DFT results

Calculations on monoclinic BrGdI₂ in C2/m with r2SCAN+rVV10 yield a mean atomic volume of 41.4 Å³ per atom.